DFT results

amorphous In-Ga oxide (In:Ga = 1:2), O atom (neighbours In at 2.08 Å (which has 6 O), In at 2.17 Å (6 O), In at 2.17 Å (5 O), In at 2.63 Å (5 O); 2.7 Å from the defect) at interstitial H (charge -1; as H on metal; nearest metals In at 1.8 Å, In at 2.0 Å, Ga at 2.8 Å, In at 3.0 Å and In at 3.6 Å) by HSE06 ΔSCF on r2SCAN geometries (remark: not checked against measurements; a learned potential made the glass; usually not the lowest form at this charge; includes a lasting rearrangement of the glass; without the cell's charged background, about 0.2 eV higher per unit of positive charge) -> O 1s BE shift vs. mean O BE of the defect-free film -0.98 eV
InGaZnO4 (indium gallium zinc oxide) (space group P2/m, no. 10), nitrogen-silicon pair (N_O–Si_Ga), Ga and Zn ordered in rows, charge +2, on the O site with 2 Ga at 1.90 Å and 2 Zn at 1.99 to 2.34 Å, atom: O with 1 N at 1.59 Å, 1 Si at 1.82 Å and 1 In at 2.24 Å, 1.6 Å from the defect by r2SCAN ΔSCF (remark: such values missed their lab check) -> O 1s XPS chemical shift vs. the equivalent site in the defect-free crystal 2.00 eV, O 1s core-level shift with respect to the site-averaged pristine bulk value 1.90 eV, O 1s initial-state CLS vs. the equivalent site in defect-free bulk 1.85 eV, final-state contribution to the O 1s core-level shift relative to the same site in the perfect crystal 0.15 eV